First-principles data

r²SCAN predicts that Fr2AgBiBr3Cl3 (Fmm2) (remark: doubtful: the cell and its end members may not have kept one structure) has a mixing energy relative to Fr2AgBiCl6 and Fr2AgBiBr6 in the Fm-3m structure of 4.891 meV per atom.